DFT results

r2SCAN+U predicts that NiTiTaO6 (P42nm) has an E(VB) − E(VB−1) in the spin channel of the valence-band maximum of 0.12 eV.

DFT-r2SCAN gives Ho5Co2Bi (I4/mcm) an absolute value of the nuclear quadrupole coupling constant of bismuth of 17.3 MHz and a highest-frequency Bi NQR line of 2.87 MHz.

DFT-r2SCAN predicts that the 119Sn Mössbauer spectrum of MgSnF4 (P-1) has a Sn isomer shift relative to CaSnO3 or SnO2 of 3.82 mm/s, a Mössbauer quadrupole splitting of tin of 1.63 mm/s, a Sn-site Vzz of -19.5 ×10²¹ V/m² and an EFG asymmetry parameter η at the Sn site of 0.23.

DFT-r2SCAN predicts that LaVSe3 (Pnma) has a CBM effective mass of 1.30 m0.

r2SCAN shifted to the HSE06 gap predicts that Ra3SrSn2O6 (P-3m1) has a refractive index perpendicular to the c axis at 589 nm of 2.27 and a refractive index along the c axis at 589 nm of 2.12.

DFT-r2SCAN predicts that La2MnAlS6 (P21/c) has an E(VB) − E(VB−1) in the spin channel of the valence-band maximum of 0.07 eV.

DFT-r2SCAN gives LaNiSn2 (Cmcm) an average QTAIM charge of La of 1.48 e, an average QTAIM charge of Ni of -0.64 e and an average QTAIM charge of Sn of -0.42 e.

DFT-r2SCAN gives Mn3Ni (Fm-3m) a Re(ε) at 633 nm of 8.1 and an Im(ε) at 633 nm of 12.

r2SCAN + spin-orbit coupling gives Cs2TiO(P2O7) (Pnma) a magnitude of the valence-band spin splitting of 0.00 meV, a valence-band spin-splitting constant of 0.00 eV Å, a spin splitting of the conduction band of 0.00 meV and a spin-splitting coefficient αCB of 0.00 eV Å.

r2SCAN+rVV10 gives chlorobenzoic acid (P-1) an energy spacing of the two uppermost valence bands of 0.01 eV.

DFT-r2SCAN predicts that Sc4Hf2C3S3 (C2/c) has a resistivity–mean free path product along the worst axis of 371 ×10⁻¹⁶ Ω m².

r2SCAN shifted to the HSE06 gap predicts that LuRuO4 (P21/c) has a 589 nm refractive index along an indicatrix axis inclined at 12° to a of 3.28, a refractive index at 589 nm for light polarized along b of 3.66 and a RI at 589 nm (20° from the c axis) of 3.69.

r2SCAN+rVV10 gives Sr5SbP2 (I4/mcm) a number of interstitial electrons per formula unit of 0.36.

DFT-r2SCAN predicts that Y2CoAl3 (R-3m) has a bare Drude plasma energy of 3.15 eV, an energy of the lowest-lying plasmon of 14.67 eV, a plasmonic FOM (−Re ε/Im ε) at 633 nm of 0.15, a solar absorptivity of the opaque material of 42 %, a T_vis of a 10 nm film of 26 % and an avg. Im ε_inter for λ from 800 to 2500 nm of 40.

r2SCAN+rVV10 gives RbLuCuTe3 (Cmcm) an absolute value of the nuclear quadrupole coupling constant of lutetium of 550 MHz, a highest-frequency Lu NQR line of 114 MHz, a Cu-site Vzz of -1.68 ×10²¹ V/m², an EFG asymmetry parameter η at the Cu site of 0.57, an absolute value of the nuclear quadrupole coupling constant of copper of 8.95 MHz and a highest-frequency Cu NQR line of 4.71 MHz.

DFT-r2SCAN predicts that Hf2BN (Cmcm) has an elastic constant C44 of 156 GPa, an elastic constant C55 of 210 GPa and an elastic constant C66 of 138 GPa.